Computed values

Within r²SCAN+rVV10, a C atom (in CH3; bonded to 3 H, and to 3 Rh of the surface) of reacted AlMe2(OiPr) (split into C4H10AlO (on Rh) and CH3 (on Rh)) on adsorbate-free Rh(111) (adsorption density 1.01 nm⁻²) (remark: other products may be lower) is found to have a bond length C-H of 1.12 Å, a shortest bond length C-Rh (to the surface) of 2.24 Å, a longest bond length C-Rh (to the surface) of 2.26 Å and a height above the adsorbate-free surface's top heavy atom of 1.7 Å.